First-principles data

indium gallium oxide (amorphous, 1 In per 5 Ga), Ga atom (bonded to 4 O; 2.23 Å from the defect) at interstitial H (charge -1; as H on metal; nearest metals Ga at 1.5 Å, Ga at 2.2 Å, Ga at 2.6 Å, Ga at 3.2 Å and Ga at 3.3 Å) by HSE06 on r2SCAN geometries (remark: such values missed their lab check; a learned potential made the glass; usually not the lowest form at this charge) -> C_Q (e²qQ/h) of ⁷¹Ga -17.4 MHz
gallium zinc oxide (amorphous, 2 Ga per 1 Zn), Ga atom (bonded to 4 O; 3.72 Å from the defect) at interstitial H (charge +1; as a hydroxyl; nearest metals Ga at 2.4 Å, Zn at 2.5 Å, Zn at 2.6 Å, Ga at 2.7 Å and Ga at 3.0 Å) by HSE06 on r2SCAN geometries (remark: such values missed their lab check; a learned potential made the glass; includes a lasting rearrangement of the glass) -> C_Q (e²qQ/h) of ⁷¹Ga 8.3 MHz